DFT results

La6PTe5 [C2/m]; r2SCAN+rVV10; plasma energy 2.94 eV; v_F,rms 4.47 ×10⁵ m/s; ρ_0 × λ 26.5 ×10⁻¹⁶ Ω m²; lowest free-carrier plasma energy 2.63 eV; largest principal plasma frequency 3.15 eV; resistivity–mean free path product along the best axis 23.6 ×10⁻¹⁶ Ω m²
Y2LaP [R-3m]; r2SCAN+rVV10; plasma energy 1.96 eV; v_F,rms 1.91 ×10⁵ m/s; ρ_0 × λ 27.5 ×10⁻¹⁶ Ω m²; lowest free-carrier plasma energy 1.52 eV; largest principal plasma frequency 2.15 eV; resistivity–mean free path product along the best axis 24.0 ×10⁻¹⁶ Ω m²
AgAuZn2 [P4/mmm]; r2SCAN meta-GGA; plasma energy 9.14 eV; v_F,rms 14.7 ×10⁵ m/s; ρ_0 × λ 8.81 ×10⁻¹⁶ Ω m²; lowest free-carrier plasma energy 8.86 eV; largest principal plasma frequency 9.28 eV; resistivity–mean free path product along the best axis 8.48 ×10⁻¹⁶ Ω m²
RhBa2SbN [P4/mmm]; r2SCAN+rVV10; plasma energy 4.12 eV; v_F,rms 6.66 ×10⁵ m/s; ρ_0 × λ 20.4 ×10⁻¹⁶ Ω m²; lowest free-carrier plasma energy 1.74 eV; largest principal plasma frequency 6.70 eV; resistivity–mean free path product along the best axis 8.18 ×10⁻¹⁶ Ω m²
ZnCuRu2 [P4mm]; r2SCAN meta-GGA; plasma energy 4.81 eV; v_F,rms 4.99 ×10⁵ m/s; ρ_0 × λ 11.0 ×10⁻¹⁶ Ω m²; lowest free-carrier plasma energy 2.99 eV; largest principal plasma frequency 5.50 eV; resistivity–mean free path product along the best axis 8.32 ×10⁻¹⁶ Ω m²
CuFeZr6 [I4/mmm]; r2SCAN meta-GGA; plasma energy 3.31 eV; v_F,rms 3.47 ×10⁵ m/s; ρ_0 × λ 16.6 ×10⁻¹⁶ Ω m²; lowest free-carrier plasma energy 2.56 eV; largest principal plasma frequency 3.63 eV; resistivity–mean free path product along the best axis 13.9 ×10⁻¹⁶ Ω m²
Zn3Ag2Mg [Fmmm]; r2SCAN meta-GGA; plasma energy 6.91 eV; v_F,rms 12.0 ×10⁵ m/s; ρ_0 × λ 13.0 ×10⁻¹⁶ Ω m²; lowest free-carrier plasma energy 6.09 eV; largest principal plasma frequency 7.32 eV; resistivity–mean free path product along the best axis 11.8 ×10⁻¹⁶ Ω m²
Ca3LaMn4O12 [Pm]; r2SCAN+U; plasma energy 2.38 eV; v_F,rms 4.61 ×10⁵ m/s; ρ_0 × λ 41.9 ×10⁻¹⁶ Ω m²; lowest free-carrier plasma energy 2.28 eV; largest principal plasma frequency 2.54 eV; resistivity–mean free path product along the best axis 37.6 ×10⁻¹⁶ Ω m²
Al8Ga3 [C2/m]; r2SCAN meta-GGA; plasma energy 10.80 eV; v_F,rms 14.1 ×10⁵ m/s; ρ_0 × λ 6.25 ×10⁻¹⁶ Ω m²; lowest free-carrier plasma energy 10.50 eV; largest principal plasma frequency 11.06 eV; resistivity–mean free path product along the best axis 6.01 ×10⁻¹⁶ Ω m²
Au14SbAs [Amm2]; r2SCAN meta-GGA; plasma energy 5.31 eV; v_F,rms 8.50 ×10⁵ m/s; ρ_0 × λ 15.7 ×10⁻¹⁶ Ω m²; lowest free-carrier plasma energy 4.90 eV; largest principal plasma frequency 5.73 eV; resistivity–mean free path product along the best axis 14.1 ×10⁻¹⁶ Ω m²
ZnCuPtHf [F-43m]; r2SCAN meta-GGA; plasma energy 5.13 eV; v_F,rms 5.58 ×10⁵ m/s; ρ_0 × λ 10.8 ×10⁻¹⁶ Ω m²
cementite-type Pd3P; r2SCAN meta-GGA; plasma energy 3.75 eV; v_F,rms 4.93 ×10⁵ m/s; ρ_0 × λ 18.2 ×10⁻¹⁶ Ω m²; lowest free-carrier plasma energy 3.57 eV; largest principal plasma frequency 3.99 eV; resistivity–mean free path product along the best axis 16.8 ×10⁻¹⁶ Ω m²